HSE06+D3(BJ) run on Ga3AlS6 in R3 finished: computed widest gap in the density of states around E_F = 2.137 eV, computed HOMO-LUMO gap = 2.137 eV
HSE06@PBE run on orthorhombic NbTaO5 in Pmc21, no. 26 finished: computed widest gap in the density of states around E_F = 3.792 eV, computed HOMO-LUMO gap = 3.792 eV
HSE06@PBE run on monoclinic GeSi3O8 in C2, no. 5, neutral oxygen-site vacancy (site 1 of 4), 24-atom cell finished: computed widest gap in the density of states around E_F = 6.204 eV, computed HOMO-LUMO gap = 6.204 eV
WC run on monoclinic SnGe4SiN8 in C2/m, no. 12 finished: computed widest gap in the density of states around E_F = 1.451 eV, computed HOMO-LUMO gap = 1.451 eV
PBEsol+D3(BJ) run on monoclinic AlGa4P4As in Cm, no. 8 finished: computed widest gap in the density of states around E_F = 1.407 eV, computed HOMO-LUMO gap = 1.407 eV
rVV10 run on monoclinic PaCl5 in C2/c, no. 15, substitutional hafnium on the protactinium site, 25% Hf finished: computed widest gap in the density of states around E_F = 1.935 eV, computed HOMO-LUMO gap = 0.110 eV
hybrid DFT (HSE06) run on rutile MnF2 in P42/mnm, no. 136, substitutional nickel on the manganese site, 1 in 8 finished: computed widest gap in the density of states around E_F = 4.813 eV, computed HOMO-LUMO gap = 4.813 eV, net spin magnetization integrated over the cell = 3 μB, largest local magnetic moment (spin contribution) = 4.632 μB; vs lab value: undoped MnF2 (rutile, P42/mnm): band gap = 9.0 eV
PBE+D3(BJ) run on zinc-blende GaN in F-43m, Sn substituting for Ga, 1 in 16 finished: computed widest gap in the density of states around E_F = 1.492 eV, computed HOMO-LUMO gap = 0.000 eV; vs lab value: undoped GaN (zincblende, F-43m): band gap = 3.3 eV (0 K, direct)
PBE0@PBE run on trigonal GeSi5 in P3m1, no. 156, neutral silicon-site vacancy (site 4 of 10), 48-atom cell finished: computed widest gap in the density of states around E_F = 1.607 eV, computed HOMO-LUMO gap = 1.607 eV
DFT (r2SCAN) run on GaAl2As3 in P3m1, Te substituting for As (next to 1 Al and 3 Ga), 1 in 12 finished: computed widest gap in the density of states around E_F = 1.464 eV, computed HOMO-LUMO gap = 0.000 eV
DFT-PBEsol run on Ge3Si3N8 in C2, O substituting for N (site 1 of 4), 6.25% O (remark: doubtful) finished: computed widest gap in the density of states around E_F = 1.018 eV
PBE0@PBE run on Ge2CO2 in I-4m2, N substituting for O, under -0.5% of biaxial strain in the (001) plane (on the ordered crystal's own axes), 1 in 10 finished: computed widest gap in the density of states around E_F = 3.232 eV, computed HOMO-LUMO gap = 3.232 eV, net spin magnetization integrated over the cell = 1 μB, largest local magnetic moment (spin contribution) = 0.296 μB
GLLB-SC run on tetragonal HfO2, under +3% of biaxial strain in the (001) plane finished: computed widest gap in the density of states around E_F = 6.984 eV, computed HOMO-LUMO gap = 6.984 eV; vs lab value: unstrained HfO2 (phase not stated): band gap = 5.8 eV (approximate value)
DFT (LDA) run on C40 CrSi2 in P6222, no. 180 finished: computed widest gap in the density of states around E_F = 0.300 eV, computed HOMO-LUMO gap = 0.300 eV; vs lab value: band gap = 0.35 eV (C40, thermal gap, resistivity and Hall effect)
PBE0@PBE run on orthorhombic AlGa2PAs2 in Imm2, no. 44 finished: computed widest gap in the density of states around E_F = 2.652 eV, computed HOMO-LUMO gap = 2.652 eV
mBJ run on monoclinic In2PAs in Pm, no. 6 finished: computed widest gap in the density of states around E_F = 1.036 eV, computed HOMO-LUMO gap = 1.036 eV